{"formula": "Au₂AgK₂FrSb₂", "sg": "C2/m, monoclinic", "xc": "r2SCAN meta-GGA", "avg. NN distance at the Sb site (3 neighbors) [Å]": 2.686}
{"formula": "Zr₂HfBa₃Sb₆", "sg": "C2/m, monoclinic", "xc": "r2SCAN meta-GGA", "avg. NN distance at the Sb site (3 neighbors) [Å]": 2.978}
{"formula": "AlSbSe", "sg": "P21/m", "xc": "HSE06+D3", "avg. NN distance at the Sb site (3 neighbors) [Å]": 2.765}
{"formula": "SbS2", "sg": "C2/m", "xc": "HSE06+D3", "avg. NN distance at the Sb site (3 neighbors) [Å]": 2.627}
{"formula": "Cu₄MgCaSr₂Sb₄", "sg": "C2/m, monoclinic", "xc": "r2SCAN meta-GGA", "avg. NN distance at the Sb site (3 neighbors) [Å]": 2.583}